First-principles data

Crystal, Space group, System, Method, Remark, Result
Bi3SeS3, P21/m, electrons, HSE06 + SOC, -, absolute Seebeck coefficient S(T = 900 K) at doping level N = 1e+20 cm⁻³ -9 μV/K; absolute Seebeck coefficient S(T = 900 K) at doping level N = 1e+21 cm⁻³ -4 μV/K
hexagonal Ca6GaN5, "P6_3/mcm, no. 193", p-type conduction, r2SCAN + SOC, "The undoped crystal's own electrons and holes change the coefficient by 10 μV/K or more up to 10¹⁹ per cm³ at 900 K, and the second set's often at heavier doping and lower temperature too. Those values, of which some even have their sign reversed, hang on the gap, and on giving electrons and holes the same relaxation time. r2SCAN usually makes a gap too narrow", absolute Seebeck coefficient S(T = 900 K) at doping level N = 1e+18 cm⁻³ -327 μV/K
Sn4GeTe4Se, R3m, electrons, HSE06 + SOC, -, absolute Seebeck coefficient S(T = 900 K) at doping level N = 1e+21 cm⁻³ -111 μV/K
monoclinic Ta2NiSe7, "C2/m, no. 12", p-type conduction, r2SCAN + SOC, "The undoped crystal's own electrons and holes change the coefficient by 10 μV/K or more up to 10²⁰ per cm³ at 300 K, up to 10²¹ at 600 K and up to 10²¹ at 900 K, and the second set's often at heavier doping and lower temperature too. Those values, of which some even have their sign reversed, hang on the overlap, and on giving electrons and holes the same relaxation time. r2SCAN can close a real gap. HSE06 gives these bands no gap", absolute Seebeck coefficient S(T = 900 K) at doping level N = 1e+18 cm⁻³ 6 μV/K
21R-SiC, R3m, electrons, HSE06 + SOC, -, absolute Seebeck coefficient S(T = 900 K) at doping level N = 1e+18 cm⁻³ -637 μV/K
trigonal FeSn2(CN)6, "P-3, no. 147", p-type conduction, HSE06 + SOC, -, absolute Seebeck coefficient S(T = 900 K) at doping level N = 1e+18 cm⁻³ 822 μV/K; absolute Seebeck coefficient S(T = 900 K) at doping level N = 1e+19 cm⁻³ 624 μV/K; absolute Seebeck coefficient S(T = 900 K) at doping level N = 1e+20 cm⁻³ 426 μV/K; absolute Seebeck coefficient S(T = 900 K) at doping level N = 1e+21 cm⁻³ 230 μV/K
orthorhombic AlOCl, "Pmmn, no. 59", p-type conduction, HSE06 + SOC, -, absolute Seebeck coefficient S(T = 900 K) at doping level N = 1e+18 cm⁻³ 845 μV/K; absolute Seebeck coefficient S(T = 900 K) at doping level N = 1e+19 cm⁻³ 647 μV/K; absolute Seebeck coefficient S(T = 900 K) at doping level N = 1e+20 cm⁻³ 449 μV/K; absolute Seebeck coefficient S(T = 900 K) at doping level N = 1e+21 cm⁻³ 256 μV/K
rhombohedral Bi4Te3S3, "R3m, no. 160", p-type conduction, HSE06 + SOC, -, absolute Seebeck coefficient S(T = 900 K) at doping level N = 1e+18 cm⁻³ -15 μV/K; absolute Seebeck coefficient S(T = 900 K) at doping level N = 1e+19 cm⁻³ 7 μV/K
BaCa(O2)2, P-1, holes, HSE06 + SOC, -, absolute Seebeck coefficient S(T = 900 K) at doping level N = 1e+18 cm⁻³ 878 μV/K; absolute Seebeck coefficient S(T = 900 K) at doping level N = 1e+19 cm⁻³ 680 μV/K; absolute Seebeck coefficient S(T = 900 K) at doping level N = 1e+20 cm⁻³ 482 μV/K; absolute Seebeck coefficient S(T = 900 K) at doping level N = 1e+21 cm⁻³ 286 μV/K
TeO3, C2/m, holes, HSE06 + SOC, -, absolute Seebeck coefficient S(T = 900 K) at doping level N = 1e+18 cm⁻³ 887 μV/K; absolute Seebeck coefficient S(T = 900 K) at doping level N = 1e+19 cm⁻³ 689 μV/K; absolute Seebeck coefficient S(T = 900 K) at doping level N = 1e+20 cm⁻³ 490 μV/K; absolute Seebeck coefficient S(T = 900 K) at doping level N = 1e+21 cm⁻³ 294 μV/K
monoclinic BiCuO2, "C2/m, no. 12", p-type conduction, HSE06 + SOC, -, absolute Seebeck coefficient S(T = 900 K) at doping level N = 1e+18 cm⁻³ 825 μV/K; absolute Seebeck coefficient S(T = 900 K) at doping level N = 1e+19 cm⁻³ 627 μV/K; absolute Seebeck coefficient S(T = 900 K) at doping level N = 1e+20 cm⁻³ 429 μV/K; absolute Seebeck coefficient S(T = 900 K) at doping level N = 1e+21 cm⁻³ 231 μV/K
monoclinic Ba3Ca2Si2N6, "C2/c, no. 15", electron transport, r2SCAN + SOC, -, absolute Seebeck coefficient S(T = 900 K) at doping level N = 1e+21 cm⁻³ -75 μV/K
monoclinic CsCu2ICl2, "P2_1/m, no. 11", p-type conduction, HSE06 + SOC, -, absolute Seebeck coefficient S(T = 900 K) at doping level N = 1e+18 cm⁻³ 731 μV/K; absolute Seebeck coefficient S(T = 900 K) at doping level N = 1e+19 cm⁻³ 533 μV/K; absolute Seebeck coefficient S(T = 900 K) at doping level N = 1e+20 cm⁻³ 335 μV/K; absolute Seebeck coefficient S(T = 900 K) at doping level N = 1e+21 cm⁻³ 139 μV/K
monoclinic C4H2KN3O, "P2_1/c, no. 14", p-type conduction, HSE06 + SOC, "The holes are so heavy that they may hop rather than move in bands, which the calculation assumes", absolute Seebeck coefficient S(T = 900 K) at doping level N = 1e+18 cm⁻³ 820 μV/K; absolute Seebeck coefficient S(T = 900 K) at doping level N = 1e+19 cm⁻³ 622 μV/K; absolute Seebeck coefficient S(T = 900 K) at doping level N = 1e+20 cm⁻³ 423 μV/K; absolute Seebeck coefficient S(T = 900 K) at doping level N = 1e+21 cm⁻³ 219 μV/K
lapieite (CuNiSbS3), -, electron transport, r2SCAN + SOC, "The undoped crystal's own electrons and holes change the coefficient by 10 μV/K or more up to 10¹⁹ per cm³ at 600 K and up to 10²⁰ at 900 K, and the second set's often at heavier doping and lower temperature too. Those values, of which some even have their sign reversed, hang on the gap, and on giving electrons and holes the same relaxation time. r2SCAN usually makes a gap too narrow", absolute Seebeck coefficient S(T = 900 K) at doping level N = 1e+18 cm⁻³ 20 μV/K; absolute Seebeck coefficient S(T = 900 K) at doping level N = 1e+19 cm⁻³ -38 μV/K
YbB6, Pm-3m, electrons, HSE06 + SOC, -, absolute Seebeck coefficient S(T = 900 K) at doping level N = 1e+18 cm⁻³ -74 μV/K; absolute Seebeck coefficient S(T = 900 K) at doping level N = 1e+19 cm⁻³ -74 μV/K; absolute Seebeck coefficient S(T = 900 K) at doping level N = 1e+20 cm⁻³ -75 μV/K; absolute Seebeck coefficient S(T = 900 K) at doping level N = 1e+21 cm⁻³ -50 μV/K
Cs2Pb(NO3)2Cl2, I41/amd, electrons, HSE06 + SOC, -, absolute Seebeck coefficient S(T = 900 K) at doping level N = 1e+18 cm⁻³ -586 μV/K; absolute Seebeck coefficient S(T = 900 K) at doping level N = 1e+19 cm⁻³ -387 μV/K; absolute Seebeck coefficient S(T = 900 K) at doping level N = 1e+20 cm⁻³ -189 μV/K; absolute Seebeck coefficient S(T = 900 K) at doping level N = 1e+21 cm⁻³ -44 μV/K
Ca4Ti3O10, Pbca, electrons, DFT-HSE06, -, absolute Seebeck coefficient S(T = 900 K) at doping level N = 1e+18 cm⁻³ -697 μV/K; absolute Seebeck coefficient S(T = 900 K) at doping level N = 1e+19 cm⁻³ -499 μV/K; absolute Seebeck coefficient S(T = 900 K) at doping level N = 1e+20 cm⁻³ -303 μV/K; absolute Seebeck coefficient S(T = 900 K) at doping level N = 1e+21 cm⁻³ -133 μV/K
monoclinic Th(NO3)2(OH)2·2H2O, "C2/c, no. 15", p-type conduction, HSE06 + SOC, "The holes are so heavy that they may hop rather than move in bands, which the calculation assumes", absolute Seebeck coefficient S(T = 900 K) at doping level N = 1e+18 cm⁻³ 848 μV/K; absolute Seebeck coefficient S(T = 900 K) at doping level N = 1e+19 cm⁻³ 650 μV/K; absolute Seebeck coefficient S(T = 900 K) at doping level N = 1e+20 cm⁻³ 451 μV/K; absolute Seebeck coefficient S(T = 900 K) at doping level N = 1e+21 cm⁻³ 252 μV/K
hexagonal Na2Se2, "P6_3/mmc, no. 194", p-type conduction, r2SCAN + SOC, "The undoped crystal's own electrons and holes change the coefficient by 10 μV/K or more up to 10¹⁸ per cm³ at 600 K and up to 10¹⁹ at 900 K, and the second set's often at heavier doping and lower temperature too. Those values, of which some even have their sign reversed, hang on the gap, and on giving electrons and holes the same relaxation time. r2SCAN usually makes a gap too narrow. HSE06 gives these bands a gap of 1.27 eV", absolute Seebeck coefficient S(T = 900 K) at doping level N = 1e+18 cm⁻³ -32 μV/K
BiAsTeSe2, R3m, holes, HSE06 + SOC, -, absolute Seebeck coefficient S(T = 900 K) at doping level N = 1e+18 cm⁻³ -34 μV/K
rhombohedral Ge4As2Te7, "R-3m, no. 166", p-type conduction, r2SCAN + SOC, "The undoped crystal's own electrons and holes change the coefficient by 10 μV/K or more up to 10¹⁸ per cm³ at 300 K, up to 10¹⁹ at 600 K and up to 10²⁰ at 900 K, and the second set's often at heavier doping and lower temperature too. Those values hang on the gap, and on giving electrons and holes the same relaxation time. r2SCAN can close a real gap", absolute Seebeck coefficient S(T = 900 K) at doping level N = 1e+18 cm⁻³ 63 μV/K; absolute Seebeck coefficient S(T = 900 K) at doping level N = 1e+19 cm⁻³ 79 μV/K; absolute Seebeck coefficient S(T = 900 K) at doping level N = 1e+20 cm⁻³ 164 μV/K
La3Si3Cl2, C2/m, holes, HSE06 + SOC, -, absolute Seebeck coefficient S(T = 900 K) at doping level N = 1e+18 cm⁻³ -19 μV/K; absolute Seebeck coefficient S(T = 900 K) at doping level N = 1e+19 cm⁻³ -19 μV/K; absolute Seebeck coefficient S(T = 900 K) at doping level N = 1e+21 cm⁻³ -28 μV/K
6H-ZnS, "P6_3mc, no. 186", p-type conduction, r2SCAN + SOC, -, absolute Seebeck coefficient S(T = 900 K) at doping level N = 1e+21 cm⁻³ 155 μV/K
rhombohedral Bi2Ge3Te6, "R3m, no. 160", p-type conduction, r2SCAN + SOC, "The undoped crystal's own electrons and holes change the coefficient by 10 μV/K or more up to 10²⁰ per cm³ at 300 K, up to 10²⁰ at 600 K and up to 10²⁰ at 900 K, and the second set's often at heavier doping and lower temperature too. Those values, of which some even have their sign reversed, hang on the overlap, and on giving electrons and holes the same relaxation time. r2SCAN can close a real gap. HSE06 gives these bands no gap", absolute Seebeck coefficient S(T = 900 K) at doping level N = 1e+18 cm⁻³ -20 μV/K; absolute Seebeck coefficient S(T = 900 K) at doping level N = 1e+19 cm⁻³ -19 μV/K; absolute Seebeck coefficient S(T = 900 K) at doping level N = 1e+20 cm⁻³ -3 μV/K
Bi2Te3-type In2Te3, -, electron transport, HSE06 + SOC, -, absolute Seebeck coefficient S(T = 900 K) at doping level N = 1e+18 cm⁻³ 8 μV/K; absolute Seebeck coefficient S(T = 900 K) at doping level N = 1e+19 cm⁻³ 8 μV/K; absolute Seebeck coefficient S(T = 900 K) at doping level N = 1e+20 cm⁻³ 7 μV/K
monoclinic BiSb3Te6, "Cm, no. 8", p-type conduction, r2SCAN + SOC, "The undoped crystal's own electrons and holes change the coefficient by 10 μV/K or more up to 10¹⁸ per cm³ at 300 K, up to 10¹⁹ at 600 K and up to 10²⁰ at 900 K, and the second set's often at heavier doping and lower temperature too. Those values hang on the gap, and on giving electrons and holes the same relaxation time. r2SCAN usually makes a gap too narrow. HSE06 gives these bands a gap of 0.12 eV", absolute Seebeck coefficient S(T = 900 K) at doping level N = 1e+21 cm⁻³ 90 μV/K
La3AgGeS7, P63, electrons, HSE06 + SOC, -, absolute Seebeck coefficient S(T = 900 K) at doping level N = 1e+21 cm⁻³ -88 μV/K
hexagonal ZnO, "P6_3mc, no. 186", p-type conduction, HSE06 + SOC, -, absolute Seebeck coefficient S(T = 900 K) at doping level N = 1e+18 cm⁻³ 802 μV/K; absolute Seebeck coefficient S(T = 900 K) at doping level N = 1e+19 cm⁻³ 603 μV/K; absolute Seebeck coefficient S(T = 900 K) at doping level N = 1e+20 cm⁻³ 406 μV/K; absolute Seebeck coefficient S(T = 900 K) at doping level N = 1e+21 cm⁻³ 216 μV/K
rhombohedral Bi4Te3Se3, "R3m, no. 160", p-type conduction, HSE06 + SOC, -, absolute Seebeck coefficient S(T = 900 K) at doping level N = 1e+18 cm⁻³ -7 μV/K; absolute Seebeck coefficient S(T = 900 K) at doping level N = 1e+19 cm⁻³ 35 μV/K
monoclinic Sr2SnO2Se2, "C2/m, no. 12", p-type conduction, HSE06 + SOC, -, absolute Seebeck coefficient S(T = 900 K) at doping level N = 1e+18 cm⁻³ 748 μV/K; absolute Seebeck coefficient S(T = 900 K) at doping level N = 1e+19 cm⁻³ 550 μV/K; absolute Seebeck coefficient S(T = 900 K) at doping level N = 1e+20 cm⁻³ 352 μV/K; absolute Seebeck coefficient S(T = 900 K) at doping level N = 1e+21 cm⁻³ 159 μV/K
tetragonal Pb2ZrTiO6, "I4mm, no. 107", electron transport, HSE06 + SOC, -, absolute Seebeck coefficient S(T = 900 K) at doping level N = 1e+18 cm⁻³ -530 μV/K; absolute Seebeck coefficient S(T = 900 K) at doping level N = 1e+19 cm⁻³ -336 μV/K; absolute Seebeck coefficient S(T = 900 K) at doping level N = 1e+20 cm⁻³ -175 μV/K; absolute Seebeck coefficient S(T = 900 K) at doping level N = 1e+21 cm⁻³ -111 μV/K